According to vdW-DF-cx, a (010) slab of VMo4 in Fmmm (film 4.4 angstroms in thickness) has a density of states within about 0.2 eV of the Fermi level of 1.086 states/eV per atom.
At the PBEsol level, HfZrGeSiO8 in Pm shows a density of 6.510 g/cm³, a mean distance to the nearest neighbour of 1.901 Å, a lattice constant a of 4.536 Å, a lattice constant b of 3.040 Å, a lattice constant c of 9.222 Å and a β of the conventional cell of 90.52 °.
At the LDA level, ordered Sn0.75Si0.25C in P-43m shows a bulk modulus of 164 GPa.
At the SevenNet-l3i5 (machine-learned potential) level, a (001) slab of NaBiO2 in C2/c (film 7.2 angstroms in thickness) shows a surface energy of 0.32 J/m2.
According to r2SCAN, a Si dopant on an Al site (SiAl) in Ga2AlAsSb2 in P3m1 (1/4 substitution) has a lattice constant a of 4.257 Å, a lattice constant c of 10.35 Å, a mean distance from the doped site to its 4 nearest neighbours of 2.562 Å and a change in volume per atom of 0.062 %.
According to PBE, neutral Ru on the Cu site (RuCu) in BaCuRuAs2 in I-4m2 (25-atom supercell) has a mean outward shift of the defect site's first shell of neighbours of -0.022 Å and a largest shift of a host atom of 0.051 Å.
According to r2SCAN, a neutral P vacancy (site 4 of 5) in Ga2Al3P5 in Cm (30-atom cell, from the pure elements) has a formation energy of 4.53 eV.
At the r2SCAN level, In3GaAlSb5 in Pm (remark: doubtful: the gap is so narrow that the bands may be inverted) shows an electron effective mass of 0.02 m_e.
At the r2SCAN level, Ta5NbO15 in P1 shows a volume of 12.8 Å³/atom.
At the BLYP level, a Ga dopant on an Al site (GaAl) (next to 6 Al, 3 Hf and 3 Nb) in HfNb3Al2C2 in P3m1 (doped with 12.5% gallium) shows a density of states within about 0.4 eV of the Fermi level of 0.365 states/eV per atom.
At the GFN1-xTB (tight binding) level, a Te dopant on a Se site (TeSe) (3-fold site) in lacunar spinel GaNb4Se8 (doped with 3.12% tellurium) shows a density of states within about 0.4 eV of the Fermi level of 0.966 states/eV per atom.
According to PBEsol, Al2CS in R3m has a calculated band gap of 0.76 eV.
According to PBE+D3, a Si dopant on a P site (SiP) in Li4Zn4As3P in P-43m (1/4 substitution) has a calculated widest gap near the Fermi level of 0.835 eV and a calculated gap between filled and empty levels of 0.000 eV.
At the PBEsol level, molybdenum mononitride in P6_3/mmc shows a density of states within about 0.4 eV of the Fermi level of 0.405 states/eV per atom.
According to PW91, a (111) slab of PdRu3 in Pm-3m (film 17.5 angstroms in thickness) (remark: doubtful: it includes the strain energy of another functional's geometry) has a surface energy of 1.97 J/m2.
According to r²SCAN+D3(BJ), NbMoSe4 in Cm has a volume of 21.0 Å³/atom.